1. a-InGaZnO (In:Ga:Zn = 2:1:2), O atom (bonded to 3 In and 1 Zn; 3.69 Å from the defect) at interstitial H (charge +1; as a hydroxyl; nearest metals In at 2.6 Å, In at 2.7 Å, Ga at 2.7 Å, In at 2.8 Å and In at 3.0 Å): LAK on r2SCAN geometries (remark: such values missed their lab check; a learned potential made the glass) ¹⁷O NMR quadrupolar coupling parameter C_Q -3.23 MHz
2. a-InGaZnO (In:Ga:Zn = 3:2:1), O atom (bonded to 3 In and 1 Ga; 2.72 Å from the defect) at interstitial H (charge -1; as a hydroxyl; nearest metals Ga at 2.3 Å, Ga at 2.5 Å, In at 2.6 Å, In at 3.1 Å and In at 3.2 Å): LAK on r2SCAN geometries (remark: such values missed their lab check; a learned potential made the glass; metals trap two of the electrons, and in HSE06 such forms are almost never as stable as charge +1; includes a lasting rearrangement of the glass) ¹⁷O NMR quadrupolar coupling parameter C_Q 2.48 MHz
3. amorphous In-Zn oxide (In:Zn = 1:2), O atom (bonded to 1 In and 3 Zn; 3.51 Å from the defect) at interstitial H (charge -1; as a hydroxyl; nearest metals Zn at 2.2 Å, Zn at 2.5 Å, Zn at 2.6 Å, In at 2.8 Å and In at 2.9 Å): r2SCAN meta-GGA (remark: such values missed their lab check; a learned potential made the glass; it may ionize in a larger cell; metals trap two of the electrons, and in HSE06 such forms are almost never as stable as charge +1) ¹⁷O NMR quadrupolar coupling parameter C_Q -1.94 MHz, EFG tensor asymmetry 0.65
4. amorphous Ga-Zn oxide (Ga:Zn = 5:1), O atom (bonded to 3 Ga at 1.91 to 1.98 Å), defect-free, quenched sample 8: r2SCAN meta-GGA (remark: such values missed their lab check; a learned potential made the glass) ¹⁷O NMR quadrupolar coupling parameter C_Q 5.90 MHz, EFG tensor asymmetry 0.20
5. amorphous oxide of In and Zn in the atomic ratio 1:5, O atom (bonded to 2 In and 2 Zn; 2.95 Å from the defect) at an O vacancy (charge +2; the missing O was bonded to 2 In and 2 Zn; nearest metals Zn at 2.0 Å, In at 2.4 Å, Zn at 2.6 Å, In at 2.9 Å and Zn at 3.3 Å): LAK on r2SCAN geometries (remark: such values missed their lab check; a learned potential made the glass) ¹⁷O NMR quadrupolar coupling parameter C_Q 1.96 MHz
6. amorphous Ga2O3, O atom (bonded to 4 Ga at 1.83 to 2.03 Å), defect-free, quenched sample 6: r2SCAN meta-GGA (remark: such values missed their lab check; a learned potential made the glass) ¹⁷O NMR quadrupolar coupling parameter C_Q -2.03 MHz, EFG tensor asymmetry 0.88
7. a-InGaZnO (In:Ga:Zn = 2:3:1), O atom (bonded to 2 In and 1 Ga at 1.80 to 2.21 Å), quenched sample no. 6, free of defects: HSE06 on r2SCAN geometries (remark: such values missed their lab check; a learned potential made the glass) ¹⁷O NMR quadrupolar coupling parameter C_Q 5.36 MHz
8. underdense amorphous InGaZnO₄ of density 4.75 g/cm³, O atom (bonded to 1 Ga and 2 Zn; 3.96 Å from the defect) at interstitial H (charge -1; as a hydroxyl; nearest metals In at 2.5 Å, Zn at 2.7 Å, Zn at 2.7 Å, In at 3.6 Å and Ga at 3.6 Å): HSE06 on r2SCAN geometries (remark: such values missed their lab check; a learned potential made the glass; metals trap two of the electrons, and in HSE06 such forms are almost never as stable as charge +1) ¹⁷O NMR quadrupolar coupling parameter C_Q 4.57 MHz
9. a-InGaZnO (In:Ga:Zn = 5:1:6), O atom (bonded to 1 In and 2 Zn; 3.46 Å from the defect) at an O vacancy with one H 2.7 Å away (charge -1; as H on metal; the missing O was bonded to 2 In and 2 Zn; the metals nearest to the vacant site are In at 1.7 Å, Zn at 1.9 Å, In at 2.0 Å, Zn at 2.7 Å and Ga at 3.6 Å): HSE06 on r2SCAN geometries (remark: such values missed their lab check; a learned potential made the glass; it may ionize in a larger cell; metals trap two of the electrons, and in HSE06 such forms are almost never as stable as charge +1) ¹⁷O NMR quadrupolar coupling parameter C_Q 3.09 MHz
10. amorphous oxide of In and Ga in the atomic ratio 1:5, O atom (bonded to 3 In and 1 Ga at 2.01 to 2.27 Å), quenched sample no. 8, free of defects: HSE06 on r2SCAN geometries (remark: such values missed their lab check; a learned potential made the glass) ¹⁷O NMR quadrupolar coupling parameter C_Q 2.91 MHz
11. amorphous oxide of In and Ga in the atomic ratio 1:2, O atom (bonded to 2 In and 1 Ga; 3.05 Å from the defect) at interstitial H (charge -1; as a hydroxyl; nearest metals Ga at 2.5 Å, Ga at 2.6 Å, In at 2.9 Å, In at 3.1 Å and Ga at 3.3 Å): LAK on r2SCAN geometries (remark: such values missed their lab check; a learned potential made the glass; it may ionize in a larger cell; metals trap two of the electrons, and in HSE06 such forms are almost never as stable as charge +1) ¹⁷O NMR quadrupolar coupling parameter C_Q -4.21 MHz
12. amorphous oxide of In and Ga in the atomic ratio 3:1, O atom (bonded to 4 In; 3.02 Å from the defect) at an O vacancy holding one H (charge +1; as H on metal; the missing O was bonded to 4 In; nearest metals In at 2.2 Å, In at 2.4 Å, In at 2.6 Å, In at 2.7 Å and Ga at 2.9 Å): LAK on r2SCAN geometries (remark: such values missed their lab check; a learned potential made the glass) ¹⁷O NMR quadrupolar coupling parameter C_Q 3.13 MHz